First-principles data

compound & system & theory & remark & reaction energy (from the free gas and the empty glass, negative if favourable) [eV] \\
\hline
SiBCN (amorphous, 8 at% H, model formula Si$_{28}$B$_{24}$N$_{54}$C$_{8}$H$_{10}$) & reaction Si-C + NH3 → Si-NH2 + H-C of one molecule with one Si-C bond, at one 1.88 Å bond picked as typical, with the attacked Si bonded to 3 N and 1 C, and the leaving C to 1 B and 3 Si at angles of 77°, 99° and 115° to the bond & r²SCAN+rVV10 & this method missed its lab check on reaction energies; the glass is a bond-switching model; this glass's gap and easiest reactions may be those of defects; counted from a lower form of the glass & -0.07 \\